First-principles data

r²SCANh gives trigonal ordered AlP0.5As0.5 in #156 a computed band-gap energy of 2.56 eV.